Calculated properties

| Formula | Space group | Functional | Computed E_gap [eV] |
|---|---|---|---|
| Ti6Ca2O11N2 | No. 8 | r2SCAN | 2.6 |
| Pt3SrGe2 | No. 194 | r2SCAN | 0.0 |